DFT results

compound	case	functional	remark	nuclear quadrupole coupling constant C_Q of ¹⁷O [MHz]
InGaZnO₄ in the amorphous phase	O atom (bonded to 3 Ga; 3.83 Å from the defect) at an O vacancy (charge +2; the missing O was bonded to 1 In and 2 Ga; nearest metals Ga at 1.9 Å, Ga at 2.2 Å, In at 2.3 Å, Zn at 2.8 Å and Zn at 2.9 Å)	HSE06 on r2SCAN geometries	such values missed their lab check; a learned potential made the glass	5.14